Ag2ZnSnTe4 (I-4), (001) surface, ending in half a plane of AgZn over 2 Te, from the bulk band edges by r²SCAN+rVV10 -> electron affinity 4.57 eV